DFT results

Crystal & Symmetry & System & Functional & Result \\
\hline
Ru₂NiAl₃ & No. 123 & - & r2SCAN & volume 13 Å³ per atom \\
Sc₂Ni & No. 227 & Fe substitutional on Ni (Fe_Ni), 1/8 substitution & r2SCAN+rVV10 & computed gap between filled and empty levels 0.000 eV \\